formula  system  functional  remark  result
amorphous SiO2 surface with an OH density of 4.1 nm⁻²  (cyclopentadienyl)tris(dimethylamido)hafnium adsorbed on a full inhibitor layer of benzotriazole (bound by benzotriazole + OH* → C6H4N3* + H2O; 2.1 per nm²), less one molecule per cell,, lateral cell area 1.45 nm², under 10 Pa of gas  transition-state theory on ωB97M-V//r2SCAN+rVV10  not checked against measurements; one patch of a glass that a learned potential made; the reference layer relaxed to a lower form; the slab has a lower form; with estimated vibrations  base-10 logarithm of the equilibrium fractional coverage of the intact adsorbate at 250 °C, without reactions -5.5
amorphous HfO2 surface with an OH density of 6.7 nm⁻²  HfCl4 adsorbed on a full inhibitor layer of CF3COOH (bound by CF3COOH + OH* → C2O2F3* + H2O; 4.2 per nm²), less one molecule per cell,, lateral cell area 1.19 nm², under 10 Pa of gas  transition-state theory on r2SCAN+rVV10  not checked against measurements; one patch of a glass that a learned potential made; with estimated vibrations  base-10 logarithm of the equilibrium fractional coverage of the intact adsorbate at 250 °C, without reactions -6.4
clean (0001) facet of Ru  (benzene)(1,3-cyclohexadiene)ruthenium adsorbed on a full inhibitor layer of bis(dimethylamino)dimethylsilane (bound by SiMe2(NMe2)2 → SiC6H17N2* + ½ H2; 1.9 per nm²), less one molecule per cell,, lateral cell area 1.57 nm², under 10 Pa of gas  transition-state theory on optB88-vdW//r2SCAN+rVV10  not checked against measurements; with estimated vibrations  base-10 logarithm of the equilibrium fractional coverage of the intact adsorbate at 250 °C, without reactions 0.0
a-Si3N4 with 4.3 NH2/nm² and 4.3 NH/nm²  MoCl5 adsorbed on a full inhibitor layer of pinacolborane (bound by HBpin + H* → BC6H12O2* + H2; 1.7 per nm²), lateral cell area 1.16 nm², under 10 Pa of gas  transition-state theory on HSE06-D3(BJ)//r2SCAN+rVV10  not checked against measurements; its electronic state is in doubt; one patch of a glass that a learned potential made; the slab has a lower form; with estimated vibrations  base-10 logarithm of the equilibrium fractional coverage of the intact adsorbate at 400 °C, without reactions -7.7
amorphous TiO2 surface with an OH density of 4.1 nm⁻²  tricarbonyl(trimethylenemethane)ruthenium adsorbed on a full inhibitor layer of ethanol (bound by EtOH + OH* → C2H5O* + H2O; 4.1 per nm²), lateral cell area 1.46 nm², under 10 Pa of gas  transition-state theory on rev-vdW-DF2//r2SCAN+rVV10  not checked against measurements; one patch of a glass that a learned potential made; with estimated vibrations  base-10 logarithm of the equilibrium fractional coverage of the intact adsorbate at 250 °C, without reactions -8.7
amorphous Al2O3 with 7.2 OH nm⁻² after the reaction O-H* + WCl5 → O-WCl4* + HCl  H2 adsorbed, lateral cell area 1.11 nm², under 10 Pa of gas  transition-state theory on rev-vdW-DF2//r2SCAN+rVV10  not checked against measurements; one patch of a glass that a learned potential made; the precursor's own reaction is doubtful; the slab has a lower form  base-10 logarithm of the equilibrium fractional coverage of the intact adsorbate at 250 °C, without reactions -10.5
clean (111) facet of Cu  tetrakis(dimethylamido)hafnium adsorbed on a full inhibitor layer of thiophene (bound by thiophene → C4H3S* + ½ H2; 4.7 per nm²), less one molecule per cell,, lateral cell area 1.48 nm², under 10 Pa of gas  transition-state theory on rev-vdW-DF2//r2SCAN+rVV10  not checked against measurements; with estimated vibrations  base-10 logarithm of the equilibrium fractional coverage of the intact adsorbate at 250 °C, without reactions -9.4
clean (110) facet of W  bis(ethylbenzene)molybdenum adsorbed on a full inhibitor layer of butanethiol (bound by BuSH → C4H9* + S* + ½ H2; 2.7 per nm²), less one molecule per cell,, lateral cell area 1.48 nm², under 10 Pa of gas  transition-state theory on optB88-vdW//r2SCAN+rVV10  not checked against measurements; a structure isn't fully relaxed; with estimated vibrations  base-10 logarithm of the equilibrium fractional coverage of the intact adsorbate at 250 °C, without reactions -1.9
clean (110) facet of Mo  MoO2Cl2 adsorbed on a full inhibitor layer of aniline (bound by aniline → C6H6N* + ½ H2; 2.6 per nm²), less one molecule per cell,, lateral cell area 1.54 nm², under 10 Pa of gas  transition-state theory on rev-vdW-DF2//r2SCAN+rVV10  not checked against measurements; with estimated vibrations  base-10 logarithm of the equilibrium fractional coverage of the intact adsorbate at 400 °C, without reactions 0.0
clean (100)-oriented TiN surface  WF6 adsorbed on a full inhibitor layer of butanethiol (bound by BuSH → C4H9S* + ½ H2; 5.6 per nm²), less one molecule per cell,, lateral cell area 1.78 nm², under 10 Pa of gas  transition-state theory on r2SCAN+rVV10  not checked against measurements; it binds more strongly between the inhibitors; the reference layer relaxed to a lower form; with estimated vibrations  base-10 logarithm of the equilibrium fractional coverage of the intact adsorbate at 400 °C, without reactions -7.9